Simulation summary

## P-6m2 MoP(10-10) on P212121 BaSiO3(001)
r²SCAN+rVV10 with HSE06 band edges results
remark: this method failed a lab check: a barrier's change between two metals on one substrate
Schottky barrier to the conduction band: 3.68 eV
Schottky barrier to the valence band: 2.78 eV

## Pnma PdGe(011) on Pnma Mg2SiO4(100)
r²SCAN+rVV10 with HSE06 band edges results
remark: this method failed a lab check: a barrier's change between two metals on one substrate
Schottky barrier to the conduction band: 3.29 eV
Schottky barrier to the valence band: 3.49 eV

## P6/mmm AlB2(10-12) on Fdd2 Sr3P4(100), fit 3
r²SCAN+rVV10 with HSE06 band edges results
remark: this method failed a lab check: a barrier's change between two metals on one substrate
Schottky barrier to the conduction band: 0.798 eV
Schottky barrier to the valence band: 0.703 eV

## Mg₂Si(111) [Fm3̄m] contacted by NbAs(103) [I4₁md]
r²SCAN+rVV10 with HSE06 band edges results
remark: this method failed a lab check: a barrier's change between two metals on one substrate
Schottky barrier to the conduction band: 0.309 eV
Schottky barrier to the valence band: 0.229 eV